Calculated properties

With PET-OMat-S (machine-learned potential), we obtain for BCoMgPd2 [P4/mmm] an E_f of -0.34 eV/atom. With BEEF-vdW, we obtain for Mg2Sc6O [Fm-3m] an E_f of -0.66 eV/atom. Calculations on LaSc6GaN8 [C2/m] with DFT (LDA) (remark: doubtful: it includes the strain energy of another functional's geometry) yield an E_f of -1.88 eV/atom. With PBEsol+D3(BJ), we obtain for CdLi2MgSb2 [P-4m2] an E_f of -0.45 eV/atom. With DFT (PBEsol), we obtain for O6RuScSr2 [C2/m] an E_f of -2.59 eV/atom. With DFT (PBEsol), we obtain for Hf3NSb [Pm-3m] an E_f of -0.79 eV/atom. Calculations on FHMgO [Pmn21] with SevenNet-0 (machine-learned potential) yield an E_f of -2.44 eV/atom. With optB88-vdW, we obtain for AsAu3Se3 [R3c] (remark: doubtful: it includes the strain energy of another functional's geometry) an E_f of 0.00 eV/atom. Calculations on CaMgGa2Al [I-4m2] with DFT (r2SCAN) yield an E_f of -0.42 eV/atom. With hybrid DFT (HSE06), we obtain for Hg3STe3Zn [Pmm2] (remark: doubtful: it includes the strain energy of another functional's geometry) an E_f of -0.34 eV/atom. With MACE-MPA-0 (machine-learned potential), we obtain for BaCoH6Na [F-43m] an E_f of -0.43 eV/atom. Calculations on BCdLiN2 [I-4m2] with DFT (LDA) yield an E_f of -0.70 eV/atom.